{"compound": "Al9PtMoW", "space_group": "#149", "method": "hybrid DFT (HSE06)", "remark": "doubtful: it includes the strain energy of another functional's geometry", "formation energy [eV per atom]": -0.3}
{"compound": "K3Br2Cl", "space_group": "#63", "method": "DFT-PBEsol", "static dielectric constant": 6}